DFT results

DD-PBE0 on HSE06 geometries predicts that substitutional vanadium on the Sn site in cassiterite (SnO2) (charge 0, spin 1/2, about D2h symmetry, nucleus: Sn with 6 O at 2.06 to 2.08 Å, 3.7 Å from the atom with the most spin, mean of 4 alike) (remark: the isotropic part lacks core polarization) has an isotropic ¹¹⁹Sn hyperfine coupling a of -81.0 MHz and an axial ¹¹⁹Sn hyperfine coupling b (A∥ = a + 2b) of -3.00 MHz. HSE06 predicts that the F-Sn pair (F(i)–Sn(Ga)) in wurtzite GaN (charge +1, spin 1/2, about C1 symmetry, nucleus: Sn with 4 N at 2.05 to 2.07 Å and 1 F at 2.23 Å, part of the defect, 4.08 Å from the atom with the most spin) (remark: the isotropic part lacks core polarization) has an isotropic ¹¹⁹Sn hyperfine coupling a of 13.4 MHz and an axial ¹¹⁹Sn hyperfine coupling b (A∥ = a + 2b) of -1.04 MHz.